DFT (r2SCAN) run on V₃Ru (Cmcm) finished: colour parameter L* = 83, CIE a* = 2, b* value = 3, chroma (C*ab) = 3
DFT (r2SCAN) run on Sc6Au2CO (Fm-3m) finished: colour parameter L* = 72, CIE a* = 1, b* value = 2, chroma (C*ab) = 2
DFT (r2SCAN) run on Ag₂Zn₇Al₂ (C2/m) finished: colour parameter L* = 89, CIE a* = 0.00, b* value = -1, chroma (C*ab) = 2
DFT (r2SCAN) run on ZrRhSn (P-62c) finished: colour parameter L* = 78, CIE a* = -3, b* value = 5, chroma (C*ab) = 6
DFT (r2SCAN) run on DyIrGe (Pnma) finished: colour parameter L* = 71, CIE a* = -2, b* value = 1, chroma (C*ab) = 2
DFT (r2SCAN) run on MgAg4Zn5 (P4/mmm) finished: colour parameter L* = 88, CIE a* = 1, b* value = 1, chroma (C*ab) = 1
DFT (r2SCAN) run on La₂SbS₅ (Pbam) finished: colour parameter L* = 63, CIE a* = -1, b* value = -1, chroma (C*ab) = 2
DFT (r2SCAN) run on Y₄AsS₃ (Pm-3m) finished: colour parameter L* = 64, CIE a* = 37, b* value = 42, chroma (C*ab) = 56
DFT (r2SCAN) run on La8RhAg2 (C2/m) finished: colour parameter L* = 84, CIE a* = 0.00, b* value = 5, chroma (C*ab) = 5
DFT (r2SCAN) run on Sc₆RhZn₂ (Immm) finished: colour parameter L* = 80, CIE a* = -3, b* value = 11, chroma (C*ab) = 11
DFT (r2SCAN) run on CaYPd₂P₂ (P-3m1) finished: colour parameter L* = 73, CIE a* = 2, b* value = 10, chroma (C*ab) = 10
DFT (r2SCAN) run on Sc₆As₃TeSe₂ (C2/m) finished: colour parameter L* = 61, CIE a* = 0.00, b* value = -5, chroma (C*ab) = 5
DFT (r2SCAN) run on Ca₄Ga₃Ge (Pmm2) finished: colour parameter L* = 75, CIE a* = -3, b* value = 9, chroma (C*ab) = 9
DFT (r2SCAN) run on ordered Sr₀.₇₅Ca₀.₂₅Al₂ (P3m1) finished: colour parameter L* = 80, CIE a* = 1, b* value = -1, chroma (C*ab) = 1
DFT (r2SCAN) run on Rh₆Zn₅Sn (Cmmm) finished: colour parameter L* = 77, CIE a* = -1, b* value = 1, chroma (C*ab) = 1
r²SCAN+U run on Sr₃CrTa₂O₉ (P-3m1) finished: colour parameter L* = 35, CIE a* = -7, b* value = -7, chroma (C*ab) = 10
DFT (r2SCAN) run on Hf₄CuN₂ (Cmcm) finished: colour parameter L* = 74, CIE a* = 1, b* value = 0.00, chroma (C*ab) = 1
DFT (r2SCAN) run on MnCo₅Ga₄ (P4/mmm) finished: colour parameter L* = 73, CIE a* = 2, b* value = 2, chroma (C*ab) = 3
DFT (r2SCAN) run on Zr3PdPt2Ga2Al (Amm2) finished: colour parameter L* = 80, CIE a* = -2, b* value = 6, chroma (C*ab) = 6
DFT (r2SCAN) run on Sr2MgIn2 (C2/m) finished: colour parameter L* = 80, CIE a* = 1, b* value = 7, chroma (C*ab) = 7
DFT (r2SCAN) run on TaPd5P (P4/mmm) finished: colour parameter L* = 80, CIE a* = 2, b* value = 7, chroma (C*ab) = 7
DFT (r2SCAN) run on Zr₆FeGe₂ (P-62m) finished: colour parameter L* = 77, CIE a* = 0.00, b* value = 4, chroma (C*ab) = 4
DFT (r2SCAN) run on LaBi₂RuO₈ (Cmmm) finished: colour parameter L* = 57, CIE a* = -11, b* value = 4, chroma (C*ab) = 12
DFT (r2SCAN) run on CaRh₂Ge (P6₃/mmc) finished: colour parameter L* = 83, CIE a* = -4, b* value = 7, chroma (C*ab) = 8
DFT (r2SCAN) run on Ca₃Rh₂P₃ (Cmcm) finished: colour parameter L* = 67, CIE a* = 4, b* value = 3, chroma (C*ab) = 5
DFT (r2SCAN) run on YZr₂ (Cmcm) finished: colour parameter L* = 82, CIE a* = 0.00, b* value = 1, chroma (C*ab) = 1
DFT (r2SCAN) run on CuAuZn₆ (P-1) finished: colour parameter L* = 84, CIE a* = 1, b* value = -2, chroma (C*ab) = 2
DFT (r2SCAN) run on Sc₂RhSi₂ (C2/m) finished: colour parameter L* = 74, CIE a* = 0.00, b* value = 1, chroma (C*ab) = 1
DFT (r2SCAN) run on Hf₂NiRh₅ (Pbam) finished: colour parameter L* = 72, CIE a* = 8, b* value = -12, chroma (C*ab) = 14
DFT (r2SCAN) run on CaYZn2 (Fm-3m) finished: colour parameter L* = 74, CIE a* = 0.00, b* value = -5, chroma (C*ab) = 5
DFT (r2SCAN) run on NbPd₂Pt₅ (I4/mmm) finished: colour parameter L* = 84, CIE a* = 1, b* value = 3, chroma (C*ab) = 3
DFT (r2SCAN) run on Hf₃CoTe (P2₁/m) finished: colour parameter L* = 76, CIE a* = 0.00, b* value = 1, chroma (C*ab) = 1